[DFT-PBEsol] zinc tin nitride (ZnSnN2) [R3m, no. 160], neutral N monovacancy (next to 1 Sn and 3 Zn), 28-atom supercell, referenced to the pure elements: ΔEf = 0.0 eV
[vdW-DF-cx] (1 0 0)-oriented ordered TiGe0.5Si1.5 surface [C2, no. 5], film 8.4 angstroms in thickness: work function = 4.3 eV
[rVV10] ScNi2 [Fd-3m, no. 227], Cu-on-Ni substitution, substituted fraction x = 1/16: near-Fermi-level density of states (DOS, window half-width ≈ 0.4 eV) = 0.782 states/eV per atom
[DFT-PBEsol] orthorhombic MgGeN2 [Pna21], (100) surface, 8.2 Å film: ionization energy = 4.9 eV